Relaxed structures from a DFT study of Co on Al's site in InAlP2 (P-4m2)

They can include metastable forms and reference structures, such as a clean host or a free molecule. Learned potentials proposed many of the starting structures, and made any amorphous part.

A periodic cell (Al11CoIn12P24, atomic moments summing to 1.8 μB), relaxed in r2SCAN:
48
Lattice="-4.0164 -8.0328 -5.6938 4.0164 -8.0328 5.6938 -8.0328 4.0164 5.6938" pbc="T T T"
In -4.008 -7.999 -5.639
Al -6.054 -6.02 -2.825
Co -2.014 -6.02 -2.849
P -2.015 -7.991 -1.698
P -2.028 -4.047 -1.684
P -6.033 -8.048 -1.563
P -1.993 -12.062 -1.53
P -6.052 -4.004 -1.537
In -3.984 -8.021 -0.063
In -3.993 -4.03 -0.052
In -0.045 -4.029 -0.064
In -4.016 -12.041 0.001
In -8.026 -8.039 0.007
In 0.014 -12.068 0.056
In -8.04 -3.984 0.066
P -4.019 -10.014 1.533
P -0.017 -10.012 1.543
P -4.012 -6.033 1.521
P -0.006 -6.028 1.523
P -4.004 -2.023 1.52
P 0.001 -2.034 1.529
P -8.016 -6.034 1.559
P 0.032 -14.048 1.681
P -8.081 -2.008 1.682
Al -2.022 -10.035 2.849
Al 2.001 -10.004 2.839
Al -10.035 -6.06 2.828
Al -2.014 -6.035 2.833
Al -5.996 -2.013 2.845
Al -2.003 -2.018 2.826
Al -6.017 -10.034 2.864
Al -6.005 -6.038 2.854
P -6.014 -4.021 4.136
P -2.002 -4.022 4.124
P -6.019 -0.005 4.143
P -6.023 -12.037 4.177
P -6.017 -8.037 4.174
P -2.033 -8.037 4.155
P 2.021 -8.01 4.161
In -8.066 -4.008 5.63
In -0.004 -8.026 5.691
In -4.001 -4.022 5.694
In -4.024 -8.051 5.76
P -0.013 -6.016 7.246
P -4.011 -6.01 7.265
P -4.01 -2.015 7.253
Al -6.029 -2.006 8.531
Al -2.006 -6.014 8.568

A periodic cell (Al11CoIn12P24, atomic moments summing to 3.2 μB), relaxed in r2SCAN with forces of up to 0.23 eV/Å left:
48
Lattice="-4.0164 -8.0328 -5.6938 4.0164 -8.0328 5.6938 -8.0328 4.0164 5.6938" pbc="T T T"
Co -2.014 -6.031 -2.854
Al -2.015 -10.033 -2.846
Al -6.012 -6.02 -2.833
P -6.028 -8.037 -1.551
P -2.017 -7.976 -1.629
P -2.015 -4.078 -1.636
P -2.007 -12.053 -1.55
P -6.028 -4.003 -1.538
In 0.008 -12.071 0.01
In -8.033 -8.029 0.002
In -3.995 -8.024 -0.021
In -0.025 -8.03 -0.033
In -8.035 -3.991 0.025
In -3.988 -4.02 -0.017
In -0.031 -4.015 -0.031
P -4.005 -10.035 1.538
P -0.002 -10.037 1.543
P -4.014 -6.024 1.546
P -0.014 -6.025 1.543
P -4.023 -2.01 1.544
P -0.015 -2.009 1.55
P 0.065 -14.05 1.64
P -8.034 -6.019 1.559
P -8.111 -1.998 1.644
Al -6.016 -10.036 2.836
Al -2.004 -10.044 2.845
Al 2.009 -10.05 2.848
Al -6.019 -6.029 2.845
Al 1.997 -6.026 2.839
Al -6.037 -2.009 2.845
Al -2.019 -2.007 2.848
Al -2.018 -6.03 2.851
P -6.015 -12.037 4.141
P -6.021 -8.039 4.141
P 2.014 -8.03 4.145
P -6.024 -4.022 4.136
P -2.011 -4.019 4.14
P -6.022 0.003 4.141
P -2.012 -8.043 4.15
In -8.022 -12.023 5.707
In -4.022 -8.049 5.711
In 0.003 -8.028 5.697
In -4.019 -4.017 5.692
In -0.001 -4.02 5.694
P -4.02 -2.007 7.248
P -4.007 -6.024 7.255
P 0.013 -6.021 7.253
Al -1.994 -6.021 8.55

A periodic cell (Al11CoIn12P24, charge +2), relaxed in r2SCAN:
48
Lattice="-4.0164 -8.0328 -5.6938 4.0164 -8.0328 5.6938 -8.0328 4.0164 5.6938" pbc="T T T"
Co -2.016 -6.011 -2.856
Al -6.01 -6.001 -2.803
P -2.041 -7.87 -1.726
P -2.021 -4.145 -1.726
P -6.037 -8.036 -1.584
P -2.006 -12.028 -1.547
P -6.03 -3.979 -1.545
In -8.029 -8.034 0.005
In -4.038 -8.003 -0.027
In -8.05 -4.008 0.027
In -4.019 -4.036 -0.014
P -3.996 -10.016 1.517
P -0.019 -10.007 1.533
P -4.01 -6.023 1.533
P -0.021 -6.017 1.549
P -4.047 -2.014 1.519
P -0.042 -2.014 1.522
P -8.026 -6.018 1.555
P 0.154 -14.032 1.683
P -8.204 -1.991 1.7
Al -6.004 -10.013 2.825
Al -2.018 -10.013 2.845
Al -10.058 -6.024 2.779
Al -6.015 -6.027 2.84
Al -2.044 -2.018 2.836
Al -2.029 -6.028 2.862
Al -6.032 -2.014 2.874
P -5.996 -12.018 4.133
P -6.016 -8.028 4.145
P -6.031 -4.025 4.129
P -2.02 -4.013 4.128
P -6.013 0.01 4.116
P -2.019 -8.037 4.167
P 2.022 -8.028 4.152
In -8.047 -3.97 5.645
In -8.033 -0.025 5.645
In -7.99 -12.041 5.684
In -8.01 -8.005 5.687
In -4.039 -8.004 5.714
In 0.005 -8.017 5.695
In -4.012 -3.995 5.688
In -0.011 -4.001 5.681
P 0.052 -6.003 7.231
P -3.978 -6.003 7.256
P -4.013 -1.998 7.251
Al -6.011 -5.996 8.476
Al -1.957 -6.003 8.54
Al -6.025 -1.997 8.517

A periodic cell (Al11CoIn12P24, charge +2, atomic moments summing to 1.6 μB), relaxed in r2SCAN with forces of up to 0.22 eV/Å left:
48
Lattice="-4.0164 -8.0328 -5.6938 4.0164 -8.0328 5.6938 -8.0328 4.0164 5.6938" pbc="T T T"
P -3.937 -6.014 -3.946
Al -6.065 -6.021 -2.795
P -2.036 -7.889 -1.702
P -2.028 -4.153 -1.702
P -6.044 -8.05 -1.558
P -2.011 -12.043 -1.532
P -6.042 -3.988 -1.533
In -4.022 -8.006 -0.041
In -4.01 -4.055 -0.028
In -12.027 -4.011 0.006
In -8.045 -4.011 0.031
P -3.998 -10.019 1.521
P -0.02 -10.018 1.535
P -4.015 -6.035 1.545
P -4.008 -2.028 1.515
P -0.027 -2.031 1.537
P -8.021 -6.02 1.577
P -0.018 -6.03 1.556
P -8.128 -1.997 1.758
Al -6 -10.022 2.836
Al -2.02 -10.03 2.843
Al -10.052 -6.028 2.803
Al 2.002 -6.026 2.839
Co -10.048 -2.008 2.786
Al -2.029 -2.023 2.843
Al -6.005 -6.036 2.857
Al -2.029 -6.034 2.86
Al -5.975 -2.017 2.868
P -6.011 -4.03 4.138
P -2.013 -4.023 4.139
P -6.003 0.004 4.135
P -6.006 -12.02 4.152
P -2.014 -8.05 4.166
P -6.016 -8.043 4.163
P 2.013 -8.041 4.158
In -8.049 -3.979 5.626
In -8.046 -0.037 5.629
In -8.02 -8.035 5.702
In -4.022 -8.023 5.711
In 0.001 -8.026 5.701
In -4.006 -4.007 5.693
In -0.014 -4.012 5.695
In -4.015 -0.01 5.705
P 0.015 -6.014 7.243
P -3.992 -6.02 7.274
P -4.013 -2.008 7.27
Al -6.027 -6.023 8.496
Al -1.974 -6.012 8.56

A periodic cell (Al11CoIn12P24, charge +2, atomic moments summing to 3 μB), relaxed in r2SCAN with forces of up to 0.21 eV/Å left:
48
Lattice="-4.0164 -8.0328 -5.6938 4.0164 -8.0328 5.6938 -8.0328 4.0164 5.6938" pbc="T T T"
P -3.937 -6.029 -3.944
Al -6.073 -6.011 -2.8
Co -2.012 -6.018 -2.844
P -2.019 -7.967 -1.713
P -2.038 -4.085 -1.703
P -6.04 -8.054 -1.572
P -2.004 -12.063 -1.521
P -6.057 -3.99 -1.532
In -4.014 -8.025 -0.054
In 0.023 -12.046 0.033
In -12.023 -4.007 0.035
In -8.047 -4.017 0.049
In -4.013 -4.04 -0.035
P -3.999 -10.026 1.523
P -4.008 -6.04 1.521
P -0.016 -6.037 1.532
P -4.011 -2.018 1.51
P -0.015 -2.046 1.539
P -0.01 -10.011 1.56
P -8.024 -6.042 1.57
P -8.138 -2.005 1.727
Al -6.001 -10.024 2.84
Al -2.02 -10.03 2.849
Al -10.043 -6.067 2.827
Al -6 -6.043 2.842
Al -2.024 -6.037 2.839
Al -5.982 -2.017 2.848
Al -2.023 -2.025 2.831
P -6.008 -4.03 4.116
P -2.014 -4.03 4.127
P -6.013 0.002 4.12
P -6.011 -12.02 4.163
P -6.016 -8.045 4.168
P -2.023 -8.042 4.165
P 2.018 -8.001 4.17
In -8.039 -4.004 5.623
In -8.042 -0.026 5.629
In -4.023 -8.014 5.727
In -0.004 -8.017 5.693
In -4.008 -4.001 5.684
In -0.015 -4.016 5.691
In -4.019 -0.009 5.687
P -4.003 -6.002 7.277
P 0 -6.013 7.252
P -4.009 -2.006 7.259
Al -6.02 -5.969 8.535
Al -6.027 -1.999 8.53
Al -1.989 -6.003 8.565

A periodic cell (Al11CoIn12P24, charge +4), relaxed in r2SCAN:
48
Lattice="-4.0164 -8.0328 -5.6938 4.0164 -8.0328 5.6938 -8.0328 4.0164 5.6938" pbc="T T T"
P -3.85 -6.01 -3.956
Al -6.01 -6.015 -2.785
Co -2.02 -6.024 -2.834
P -2.039 -7.885 -1.715
P -2.018 -4.156 -1.71
P -6.037 -8.048 -1.558
P -2.012 -12.042 -1.535
P -6.018 -3.983 -1.522
In -4.037 -8.012 -0.024
In -4.011 -4.055 -0.004
In -8.054 -4.042 -0.008
P -3.982 -10.029 1.533
P -4.038 -2.023 1.537
P -0.006 -10.026 1.554
P -8.04 -6.02 1.57
P -4.014 -6.038 1.561
P -0.022 -6.03 1.573
P -0.041 -2.02 1.553
P -8.228 -1.998 1.752
Al -5.999 -10.018 2.817
Al -2.003 -10.028 2.846
Al -10.066 -6.038 2.808
Al -6.023 -6.041 2.842
Al 2.002 -6.025 2.849
Al -2.043 -2.027 2.847
Al -2.029 -6.037 2.867
Al -6.018 -2.023 2.885
P -5.997 -12.018 4.122
P -6.024 -8.044 4.138
P -6.042 -4.04 4.127
P -6.018 0.011 4.112
P -2.008 -8.054 4.187
P 2.021 -8.039 4.162
P -2.024 -4.026 4.155
In -7.993 -12.06 5.669
In -8.017 -8.012 5.673
In -4.043 -7.996 5.672
In 0.015 -8.024 5.694
In -8.048 -3.983 5.653
In -4.028 -3.999 5.672
In -0.01 -4.011 5.676
In -8.03 -0.032 5.653
In -4.027 -0.018 5.688
P -3.98 -6.022 7.272
P 0.067 -6.011 7.252
P -4.019 -2.009 7.267
Al -6.012 -6.01 8.505
Al -1.947 -6.004 8.538

A periodic cell (Al11CoIn12P24, charge -2, atomic moments summing to 1.8 μB), relaxed in r2SCAN:
48
Lattice="-4.0164 -8.0328 -5.6938 4.0164 -8.0328 5.6938 -8.0328 4.0164 5.6938" pbc="T T T"
In -4.046 -7.977 -5.639
Al -6.041 -6.026 -2.888
Al -2.004 -9.986 -2.794
P -2.009 -12.044 -1.561
P -2 -7.923 -1.65
P -2.008 -4.126 -1.65
P -6.024 -4.035 -1.56
P -6.018 -8.022 -1.546
In -3.933 -8.042 -0.058
In -3.942 -4.002 -0.063
In -0.08 -3.99 -0.052
In -4.01 -12.04 0.008
In -0.075 -8.056 -0.049
In -8.027 -8.017 0.009
In -7.997 -3.958 0.049
In -0.025 -12.094 0.051
P -4.017 -6.023 1.522
P -0.002 -6.021 1.514
P -0.011 -14.05 1.615
P -4.029 -10.029 1.568
P 0 -10.041 1.558
P -8.027 -6.015 1.57
P -8.026 -2.009 1.628
P -3.974 -2.016 1.557
P 0.027 -2.002 1.552
Co -10.046 -2.01 2.711
Al -2.006 -6.024 2.815
Al 1.983 -6.023 2.841
Al -6.004 -2.008 2.816
Al -1.972 -1.994 2.846
Al -2.003 -10.054 2.853
Al 1.989 -10.094 2.907
Al -6.026 -10.046 2.887
Al -6.007 -6.029 2.855
P -2.013 -8.024 4.13
P 2.004 -8.031 4.133
P -6.025 -4.014 4.144
P -2.007 -4.019 4.137
P -6.031 -12.049 4.189
P -6.025 -8.032 4.175
P -6.03 -0.007 4.155
In -3.995 -8.09 5.747
In 0.001 -8.041 5.695
In -4.021 -4.03 5.704
P -0.057 -6.022 7.247
P -4.041 -6.032 7.265
P -4.016 -2.007 7.259
Al -2.04 -6.02 8.573

A periodic cell (Al11CoIn12P24, charge -4), relaxed in r2SCAN:
48
Lattice="-4.0164 -8.0328 -5.6938 4.0164 -8.0328 5.6938 -8.0328 4.0164 5.6938" pbc="T T T"
P -3.823 -6.01 -3.989
Al -5.925 -6.007 -2.924
Al -2.021 -9.94 -2.797
P -1.986 -7.833 -1.733
P -1.988 -4.172 -1.729
P -2.026 -12.023 -1.59
P -6 -8.004 -1.551
P -5.996 -4.025 -1.573
In -0.121 -8.055 -0.061
In -3.873 -8.03 -0.084
In -3.883 -3.976 -0.093
In -0.11 -3.945 -0.076
In -4.014 -12.042 -0.005
In -8.023 -7.998 -0.015
In -0.032 -15.925 0.072
In -0.039 -12.162 0.068
In -7.981 -3.898 0.052
P 0.007 -10.054 1.534
P -4.009 -6.006 1.514
P -0.015 -5.994 1.5
P 0.007 -1.959 1.548
P -4.028 -10.036 1.56
P -8.037 -6.002 1.553
P -4.024 -1.985 1.56
P -8.21 -2.017 1.706
Al -1.984 -10.061 2.831
Al -6.015 -6.028 2.835
Al -2.004 -6.022 2.803
Al 1.962 -6.01 2.831
Co -10.033 -1.988 2.838
Al -6.101 -1.996 2.777
Al -1.997 -1.965 2.832
Al 1.99 -10.108 2.894
Al -6.026 -10.044 2.876
P -2.013 -8.025 4.108
P 1.998 -8.027 4.106
P -6.046 -4.008 4.126
P -2.02 -4.005 4.127
P -6.032 0.005 4.137
P -6.032 -12.042 4.172
P -6.036 -8.032 4.158
In -0.002 -8.024 5.677
In -4.047 -4.028 5.687
In -4.01 -8.157 5.761
P -4.032 -6.033 7.241
P -0.004 -6.014 7.25
P -4.025 -1.997 7.245
Al -2.025 -6.005 8.551

A periodic cell (Al11CoIn12P24, charge -3, atomic moments summing to 1.5 μB), relaxed in r2SCAN with forces of up to 0.30 eV/Å left:
48
Lattice="-4.0164 -8.0328 -5.6938 4.0164 -8.0328 5.6938 -8.0328 4.0164 5.6938" pbc="T T T"
Al -6.02 -6.018 -2.876
Al -2.008 -9.989 -2.793
P -2.024 -12.048 -1.567
P -1.996 -7.946 -1.629
P -1.998 -4.1 -1.623
P -6.011 -8.012 -1.538
P -5.999 -4.033 -1.548
In -0.012 -16.009 0.04
In -0.015 -12.112 0.04
In -0.08 -8.057 -0.025
In -8.035 -8.017 0.001
In -3.93 -8.031 -0.041
In -8.004 -3.958 0.032
In -3.93 -4.003 -0.041
In -0.078 -3.982 -0.026
P -4.018 -6.023 1.535
P -0.013 -6.018 1.526
P 0.006 -14.06 1.61
P 0.01 -10.063 1.556
P -4.019 -10.037 1.562
P -8.035 -6.01 1.563
P -8.039 -2.009 1.612
P -3.974 -2.001 1.56
P 0.025 -1.987 1.565
Co -10.04 -2.017 2.729
Al -1.989 -10.064 2.847
Al -2.007 -6.037 2.827
Al 1.976 -6.027 2.845
Al -6.016 -2 2.811
Al -1.977 -1.983 2.85
Al 1.994 -10.098 2.9
Al -6.021 -10.048 2.868
Al -6.018 -6.025 2.851
P -2.006 -8.04 4.125
P 2.001 -8.035 4.125
P -6.045 -4.006 4.141
P -2.017 -4.014 4.126
P -6.027 -12.047 4.167
P -6.029 -8.035 4.155
P -6.044 -0.007 4.152
In -4.008 -8.09 5.73
In 0.002 -8.032 5.694
In -4.029 -4.024 5.695
In -0.006 -4.014 5.7
P -4.042 -6.033 7.255
P -0.046 -6.02 7.257
P -4.025 -2.005 7.258
Al -2.039 -6.021 8.561

A periodic cell (Al11CoIn12P24, charge -1, atomic moments summing to 2.5 μB), relaxed in r2SCAN:
48
Lattice="-4.0164 -8.0328 -5.6938 4.0164 -8.0328 5.6938 -8.0328 4.0164 5.6938" pbc="T T T"
Al -6.008 -6.027 -2.876
Al -2.007 -10.024 -2.824
Co -2.009 -6.026 -2.844
P -2.007 -12.053 -1.558
P -6.019 -8.03 -1.553
P -2.007 -7.997 -1.598
P -2.013 -4.051 -1.6
P -6.019 -4.027 -1.559
In -0.01 -16.026 0.03
In -0.009 -12.08 0.025
In -4.011 -12.045 0.001
In -8.031 -8.025 -0.001
In -3.976 -8.039 -0.024
In -0.039 -8.049 -0.021
In -8.014 -3.974 0.022
In -3.98 -4.005 -0.025
In -0.045 -3.997 -0.023
P -8.036 -6.015 1.55
P -4.024 -6.024 1.539
P 0.004 -6.022 1.528
P 0.037 -14.05 1.593
P -4.025 -10.036 1.56
P 0.002 -10.046 1.554
P -8.069 -2.008 1.6
P -4.013 -2.008 1.555
P 0.008 -2 1.552
Al -2.004 -10.048 2.849
Al -6.026 -6.026 2.849
Al -2.006 -6.024 2.824
Al 1.998 -6.027 2.842
Al -6.04 -2.005 2.828
Al -1.999 -2.002 2.842
Al 2.005 -10.057 2.871
Al -6.026 -10.045 2.87
P -2.011 -8.026 4.13
P 2.009 -8.029 4.139
P -6.032 -4.013 4.14
P -2.007 -4.018 4.134
P -6.035 0 4.148
P -6.026 -12.055 4.162
P -6.022 -8.03 4.154
In -4.005 -8.072 5.72
In 0.001 -8.034 5.692
In -4.019 -4.02 5.693
P -4.025 -6.028 7.244
P -0.016 -6.022 7.247
P -4.015 -2.006 7.248
Al -2.021 -6.023 8.551

A periodic cell (Al11CoIn12P24, charge +1, atomic moments summing to 0.9 μB), relaxed in r2SCAN with forces of up to 0.23 eV/Å left:
48
Lattice="-4.0164 -8.0328 -5.6938 4.0164 -8.0328 5.6938 -8.0328 4.0164 5.6938" pbc="T T T"
P -3.935 -6.011 -3.981
Al -6.048 -6.015 -2.81
P -2.027 -7.886 -1.703
P -2.019 -4.154 -1.705
P -6.043 -8.046 -1.57
P -2 -12.038 -1.535
P -6.05 -3.992 -1.539
In -4.014 -8.006 -0.053
In 0.02 -12.053 0.027
In -8.024 -8.039 0.016
In -12.022 -3.998 0.024
In -4.005 -4.048 -0.043
In -8.04 -3.998 0.057
P -3.998 -10.014 1.521
P -0.02 -10.005 1.529
P -4.008 -6.031 1.534
P -0.009 -6.029 1.545
P -4.005 -2.03 1.513
P -0.017 -2.036 1.52
P -8.01 -6.028 1.569
P -8.116 -2 1.725
Al -5.999 -10.023 2.845
Al -2.016 -10.026 2.849
Al -10.041 -6.023 2.794
Co -10.04 -2.006 2.787
Al -2.016 -2.021 2.835
Al -5.999 -6.037 2.858
Al -2.02 -6.033 2.855
Al -5.985 -2.018 2.857
P -5.997 -4.027 4.136
P -2.01 -4.02 4.132
P -5.994 -0.001 4.132
P -6.001 -12.022 4.163
P -6.008 -8.041 4.171
P -2.019 -8.042 4.164
P 2.022 -8.037 4.155
In -8.043 -3.978 5.621
In -8.041 -0.038 5.624
In -4.02 -8.033 5.743
In 0.003 -8.027 5.696
In -3.999 -4.008 5.702
In -0.008 -4.007 5.692
P 0.014 -6.013 7.239
P -3.987 -6.01 7.268
P -4.003 -2.006 7.264
Al -6.021 -6.021 8.488
Al -6.023 -2.007 8.523
Al -1.977 -6.009 8.564

A periodic cell (Al11CoIn12P24, charge +1, atomic moments summing to 2.4 μB), relaxed in r2SCAN with forces of up to 0.23 eV/Å left:
48
Lattice="-4.0164 -8.0328 -5.6938 4.0164 -8.0328 5.6938 -8.0328 4.0164 5.6938" pbc="T T T"
In -3.995 -8.013 -5.663
P -3.951 -6.017 -3.966
Co -2.016 -6.022 -2.858
Al -6.057 -6.021 -2.802
P -2.027 -7.966 -1.72
P -2.032 -4.073 -1.707
P -6.041 -8.052 -1.56
P -2 -12.062 -1.529
P -6.051 -3.993 -1.53
In -4.003 -8.017 -0.056
In 0.019 -12.059 0.034
In -4 -4.033 -0.04
In -8.046 -4.002 0.054
P -4.002 -10.022 1.523
P -0.014 -10.008 1.54
P -4.011 -6.033 1.525
P -0.019 -6.031 1.532
P -4.009 -2.018 1.518
P -0.015 -2.036 1.539
P -8.022 -6.036 1.569
P -8.118 -2.005 1.731
Al -6.004 -10.025 2.842
Al -2.017 -10.033 2.845
Al -10.046 -6.06 2.825
Al -6.003 -6.041 2.846
Al -2.026 -6.036 2.844
Al 1.997 -6.024 2.839
Al -2.02 -2.021 2.836
Al -5.988 -2.015 2.858
P -6.006 -4.031 4.129
P -2.01 -4.025 4.129
P -6.008 0.002 4.137
P -6.01 -12.025 4.159
P -6.015 -8.041 4.164
P -2.024 -8.046 4.164
P 2.018 -8.014 4.163
In -8.055 -3.998 5.616
In -8.066 -0.019 5.622
In -4.026 -8.034 5.738
In -0.001 -8.019 5.697
In -4.003 -4.012 5.691
In -0.009 -4.015 5.694
In -4.013 -0.013 5.701
P 0.006 -6.013 7.249
P -4.001 -6.009 7.273
P -4.014 -2.012 7.264
Al -6.028 -5.989 8.527
Al -1.987 -6.011 8.565

A periodic cell (Al11CoIn12P24, charge +1, atomic moments summing to 3.8 μB), relaxed in r2SCAN with forces of up to 0.21 eV/Å left:
48
Lattice="-4.0164 -8.0328 -5.6938 4.0164 -8.0328 5.6938 -8.0328 4.0164 5.6938" pbc="T T T"
Al -2.016 -10.046 -2.852
Al -6.029 -6.018 -2.823
Co -2.009 -6.022 -2.849
P -6.027 -8.04 -1.56
P -2.016 -7.97 -1.636
P -2.013 -4.086 -1.633
P -2.008 -12.055 -1.544
P -6.026 -3.998 -1.543
In -4.008 -8.026 -0.02
In -12.034 -4.006 0.009
In -8.04 -4.006 0.01
In -4.003 -4.028 -0.01
P -4.005 -10.034 1.534
P -4.013 -6.031 1.542
P -4.027 -2.012 1.535
P -0.006 -10.038 1.552
P -8.035 -6.02 1.559
P -0.014 -6.031 1.551
P -0.021 -2.015 1.556
P 0.083 -14.055 1.659
P -8.125 -2.001 1.655
Al -6.012 -10.03 2.834
Al -2.014 -10.035 2.845
Al -6.016 -6.031 2.84
Al -2.03 -2.015 2.849
Al -2.021 -6.03 2.851
Al -6.021 -2.012 2.855
P -6.016 -12.031 4.139
P -6.019 -8.039 4.144
P -6.027 -4.028 4.13
P -2.015 -4.022 4.139
P -6.024 0.007 4.131
P -2.01 -8.042 4.155
P 2.013 -8.028 4.155
In -8.02 -8.042 5.697
In -4.019 -8.032 5.699
In 0.001 -8.023 5.7
In -8.047 -4.011 5.663
In -4.019 -4.011 5.686
In -0.007 -4.016 5.692
In -8.044 -0.007 5.669
In -4.017 0 5.687
P 0.017 -6.014 7.248
P -4.017 -2.005 7.248
P -4.005 -6.021 7.262
Al -6.022 -6.017 8.536
Al -1.987 -6.014 8.549
Al -6.028 -2.009 8.533

A periodic cell (Al11CoIn12P24, charge +3, atomic moments summing to 0.6 μB), relaxed in r2SCAN:
48
Lattice="-4.0164 -8.0328 -5.6938 4.0164 -8.0328 5.6938 -8.0328 4.0164 5.6938" pbc="T T T"
P -3.859 -5.999 -3.985
Co -2.02 -6.012 -2.852
Al -6.014 -6.002 -2.799
P -2.041 -7.871 -1.727
P -2.02 -4.146 -1.722
P -6.036 -8.036 -1.577
P -2.01 -12.031 -1.545
P -6.023 -3.976 -1.538
In -4.037 -8.002 -0.029
In -8.05 -4.015 0.004
In -4.014 -4.038 -0.012
P -3.988 -10.017 1.519
P -0.012 -10.013 1.539
P -4.011 -6.024 1.539
P -4.041 -2.012 1.523
P -0.041 -2.01 1.534
P -8.032 -6.012 1.558
P -0.023 -6.019 1.555
P -8.214 -1.988 1.726
Al -6.001 -10.012 2.815
Al -2.011 -10.015 2.841
Al -10.062 -6.027 2.79
Al -6.016 -6.027 2.836
Al -2.044 -2.017 2.838
Al -2.03 -6.026 2.859
Al -6.022 -2.014 2.876
P -5.995 -12.014 4.123
P -6.019 -8.031 4.135
P -6.037 -4.027 4.125
P -2.02 -4.014 4.136
P -6.016 0.015 4.11
P -2.012 -8.039 4.17
P 2.019 -8.028 4.153
In -8.049 -3.972 5.643
In -8.032 -0.022 5.644
In -7.991 -12.046 5.669
In -8.012 -8.003 5.673
In -4.039 -7.996 5.684
In 0.008 -8.016 5.692
In -4.018 -3.993 5.673
In -0.011 -4 5.677
In -4.019 -0.002 5.686
P 0.058 -6.002 7.235
P -3.98 -6.008 7.261
P -4.016 -1.998 7.253
Al -6.013 -5.998 8.488
Al -1.951 -6 8.536
Al -6.03 -1.998 8.525

A periodic cell (Al23CoIn24P48, atomic moments summing to 1.8 μB), relaxed in r2SCAN:
96
Lattice="0 8.0328 11.3876 8.0328 -12.0491 0 8.0328 12.0491 0" pbc="T T T"
In 12.042 4.025 0
In 8.044 -8.054 0.056
In 0.015 0.035 0.052
In 4.004 0.033 0.052
In 4.01 3.992 0.053
P 8.028 -2.005 1.539
P 12.048 -2.005 1.539
P 8.035 2.015 1.544
P 12.04 2.015 1.546
P 4.019 6.036 1.55
P 8.03 6.03 1.549
P 8.025 10.038 1.547
P 8.024 -6.013 1.554
P 4.017 -2.013 1.551
P 12.043 6.031 1.551
P 8.078 -10.036 1.671
P 3.955 2.014 1.667
Al 10.039 -6.007 2.84
Al 6.024 -2.007 2.845
Al 10.037 -2.004 2.834
Al 6.029 2.015 2.845
Al 10.034 6.031 2.848
Al 6.017 10.043 2.845
Al 10.037 10.037 2.84
Al 6.015 -6.016 2.851
Co 1.999 2.014 2.855
Al 10.035 2.014 2.85
Al 14.037 2.013 2.856
Al 6.023 6.033 2.85
P 2.002 0.056 4.03
P 2.004 3.973 4.033
P 6.026 -4.01 4.147
P 10.041 -4.004 4.142
P 6.035 0.003 4.136
P 10.041 -0.002 4.136
P 14.044 0 4.142
P 6.033 4.023 4.144
P 10.04 4.025 4.148
P 14.043 4.025 4.145
P 6.022 8.04 4.148
P 10.039 8.036 4.149
In 3.99 0.018 5.633
In 0.023 4.011 5.644
In 3.989 4.008 5.644
In 8.056 12.064 5.642
In 8.036 -4.008 5.697
In 8.036 0.001 5.696
In 12.041 0 5.699
In 8.032 4.022 5.706
In 12.045 4.022 5.708
In 4.012 8.043 5.697
In 8.03 8.041 5.698
In 12.05 8.04 5.696
P 8.042 -6.031 7.227
P 4.011 2.006 7.218
P 8.033 2.006 7.249
P 3.999 6.018 7.225
P 8.033 10.06 7.229
P 12.043 10.065 7.223
P 8.032 14.061 7.219
P 8.036 -2.003 7.25
P 12.042 2.007 7.251
P 8.025 6.035 7.252
P 12.051 6.036 7.253
P 4.008 10.046 7.254
Al 6.022 -1.992 8.537
Al 6.02 2.005 8.537
Al 2.004 6.031 8.544
Al 6.003 6.029 8.538
Al 10.037 6.035 8.544
Al 14.069 6.03 8.54
Al 6.021 10.05 8.541
Al 10.038 10.055 8.527
Al 6.024 14.053 8.535
Al 10.036 14.062 8.52
Al 10.036 -2.005 8.562
Al 10.037 2.002 8.557
P 2.008 4.017 9.827
P 6.017 4.017 9.827
P 10.039 4.021 9.833
P 14.061 4.017 9.827
P 6.002 8.043 9.848
P 10.04 8.048 9.829
P 14.075 8.052 9.845
P 10.04 12.06 9.826
P 6.034 -0.001 9.857
P 10.041 -0.005 9.867
P 2.008 8.039 9.861
P 6.013 12.048 9.851
In 4.013 4.019 11.381
In 8.026 4.019 11.378
In 12.052 4.019 11.377
In 8.028 8.04 11.379
In 12.048 8.041 11.382
In 8.034 12.057 11.383
In 8.033 16.067 11.38
